Computed values

| compound | symmetry | case | theory | energy relative to the P-6m2 order with 100% unlike pairs [meV/atom] |
|---|---|---|---|---|
| Mg4As2S | P-6m2 | P-6m2 order with 50% unlike pairs | PET-OMat-S (machine-learned potential) | 111.8 |